{"formula": "TiIrPt6BeSi", "sg": "I4mm, #107", "xc": "r2SCAN", "rise of the highest Raman-active line for 1% of linear compression [cm⁻¹]": 29.7}
{"formula": "TaSi", "sg": "Pnma, #62", "xc": "r2SCAN", "rise of the highest Raman-active line for 1% of linear compression [cm⁻¹]": 25.7}
{"formula": "Nb5Si3", "sg": "I4/mcm, #140", "xc": "r2SCAN", "rise of the highest Raman-active line for 1% of linear compression [cm⁻¹]": 20.1}
{"formula": "Ti2Ru4BeSi", "sg": "I41/amd", "xc": "r2SCAN", "rise of the highest Raman-active line for 1% of linear compression [cm⁻¹]": 23.5}
{"formula": "La2Ge2Te", "sg": "R-3m", "xc": "r²SCAN+rVV10", "rise of the highest Raman-active line for 1% of linear compression [cm⁻¹]": 15.3}
{"formula": "Ti3Cr2Ge3", "sg": "P63/mcm", "xc": "PBEsol", "rise of the highest Raman-active line for 1% of linear compression [cm⁻¹]": 15.2}
{"formula": "CrGeTaN4", "sg": "P4_122, #91", "xc": "r2SCAN", "rise of the highest Raman-active line for 1% of linear compression [cm⁻¹]": 35.9}
{"formula": "Ta4ReSi3", "sg": "I4/mcm, #140", "xc": "r2SCAN", "rise of the highest Raman-active line for 1% of linear compression [cm⁻¹]": 22.9}
{"formula": "TiPt7BeSi", "sg": "I4mm", "xc": "r2SCAN", "rise of the highest Raman-active line for 1% of linear compression [cm⁻¹]": 28.7}
{"formula": "ScGeTaN4", "sg": "P4_1, #76", "xc": "r2SCAN", "rise of the highest Raman-active line for 1% of linear compression [cm⁻¹]": 31.2}
{"formula": "ThBeSi", "sg": "P6_3/mmc, #194", "xc": "r2SCAN", "rise of the highest Raman-active line for 1% of linear compression [cm⁻¹]": 24.0}
{"formula": "MnP-type NiSi", "xc": "r2SCAN", "rise of the highest Raman-active line for 1% of linear compression [cm⁻¹]": 17.7}